Computed values

AlVO4 (aluminum vanadium oxide) (Cmcm, #63) by r2SCAN meta-GGA → formation energy -2.8 eV per atom
Cs5TlCl6 (cesium thallium chloride) (C2/m, #12) by r2SCAN+rVV10 → theoretical least direct gap with spin-orbit coupling 4.56 eV
ZnSiO3 (Ibam, #72) by r2SCAN meta-GGA → highest polar longitudinal frequency 1141 cm-1
YSbF8 (P21/m, #11), conduction-band electrons by r2SCAN with spin–orbit coupling → Seebeck coefficient at 300 K (doping 1e+18 per cm³) -484 μV/K, Seebeck coefficient at 300 K (doping 1e+19 per cm³) -289 μV/K, Seebeck coefficient at 300 K (doping 1e+20 per cm³) -117 μV/K, Seebeck coefficient at 300 K (doping 1e+21 per cm³) -31 μV/K
AlB2-type NbB2 (P6/mmm, #191) by r2SCAN meta-GGA → rms displacement along one axis at 0 K (Nb) 0.031 Å, rms displacement along one axis at 0 K (B) 0.052 Å
ordered GeTe0.8Se0.2 (C2/m, #12), holes by r2SCAN with spin–orbit coupling (remark: The undoped crystal's own electrons and holes change the coefficient by 10 μV/K or more up to 10¹⁸ per cm³ at 300 K, up to 10¹⁹ at 600 K and up to 10²⁰ at 900 K, and the second set's often at heavier doping and lower temperature too. Those values hang on the gap, and on giving electrons and holes the same relaxation time. r2SCAN usually makes a gap too narrow. HSE06 gives these bands a gap of 0.28 eV) → Seebeck coefficient at 900 K (doping 1e+18 per cm³) 57 μV/K, Seebeck coefficient at 900 K (doping 1e+19 per cm³) 88 μV/K, Seebeck coefficient at 900 K (doping 1e+20 per cm³) 173 μV/K, Seebeck coefficient at 900 K (doping 1e+21 per cm³) 95 μV/K
NiGaV3Se8 (nickel gallium vanadium selenide) (R3m, #160) by r2SCAN meta-GGA → rms displacement along one axis at 298 K (Ni) 0.097 Å, rms displacement along one axis at 298 K (Ga) 0.087 Å, rms displacement along one axis at 298 K (V) 0.092 Å, rms displacement along one axis at 298 K (Se) 0.091 Å
Mg2MnO4 (P4122), at 300 K by r2SCAN+U → cubic forces at classical thermal displacements percent of harmonic 14, four phonon percent of heat carrying phonons scattering 2, tunnelling percent of conductivity 2